DFT results

formula & symmetry & system & theory & remark & result \\
\hline
MgIn8Bi6 & R-3 & Pb substituting for Bi, 1 in 12 & r2SCAN+SOC & doubtful: it includes the strain energy of another functional's geometry & ΔE$_{sub}$ -0.01 eV \\
beta-Al$_{9}$Mn$_{3}$Si & - & substitutional Mg on the Mn site, 1 of 6 replaced & PBEsol & doubtful: the moment doesn't fit the electron count, so bands are partly filled on this k-mesh & total spin magnetic moment of the cell 2.706 Bohr magnetons; maximum local spin moment 0.805 Bohr magnetons \\
In$_{3}$Sc$_{2}$YTe$_{6}$ & C2/m & substitutional I on the Te site (site 1 of 2), 1 of 18 replaced & SG4 & - & computed highest occupied to lowest unoccupied eigenvalue gap 0.000 eV \\
SnCaLi & P$\bar{6}$m2 & - & PBEsol & - & volume per atom 24.2 A^3/atom \\